Simulation summary

According to r²SCAN+rVV10, Li adatom on free-standing O-doped 1H-MoTe$_{2}$ monolayer (one upper-face Te replaced by O) (remark: this method missed its lab check) has a binding energy at the most stable site, relative to the free atom (positive = bound) of 2.34 eV, an energy at the penetration transition state, referenced to the free atom of 0.43 eV, a most favourable site energy per Li atom relative to bulk Li of -0.72 eV, an energy change on moving one Li atom from the bulk to the transition state for crossing the sheet of 2.06 eV, an energy relative to an adatom on the pristine sheet at its deepest site of -0.85 eV and an energy of the penetration transition state referenced to the adatom on the pristine sheet of 1.92 eV.
According to r²SCAN+rVV10, one Cu atom on free-standing monolayer 1H-MoS2 with two S vacancies, one in each face and as close as they can be (remark: this method missed its lab check) has a binding energy at the most stable site, relative to the free atom (positive = bound) of 3.13 eV, an energy at the penetration transition state, referenced to the free atom of -0.13 eV, a most favourable site energy per Cu atom relative to bulk Cu of 1.01 eV, an energy change on moving one Cu atom from the bulk to the transition state for crossing the sheet of 4.00 eV, an energy relative to an adatom on the pristine sheet at its deepest site of -1.35 eV and an energy of the penetration transition state referenced to the adatom on the pristine sheet of 1.65 eV.
According to r²SCAN+rVV10, single Sr atom on free-standing monolayer 1H-WS$_{2}$ with a single W vacancy (remark: this method missed its lab check) has a binding energy at the most stable site, relative to the free atom (positive = bound) of 5.02 eV, an energy at the penetration transition state, referenced to the free atom of -3.66 eV, a most favourable site energy per Sr atom relative to bulk Sr of -3.04 eV, an energy change on moving one Sr atom from the bulk to the transition state for crossing the sheet of -1.68 eV, an energy relative to an adatom on the pristine sheet at its deepest site of -3.76 eV and an energy of the penetration transition state referenced to the adatom on the pristine sheet of -2.40 eV.
At the r²SCAN level, the interstitial-substitutional B-S pair (S on the Cu site) in cubic Cu (space group Fm$\bar{3}$m) (108-site supercell, 4.05 Å apart, sharing 1 host neighbour, B beside 6 Cu) (remark: not checked against measurements; the lone B has another site of nearly the same energy) shows a binding energy of the complex (positive if association is favoured) of 0.014 eV.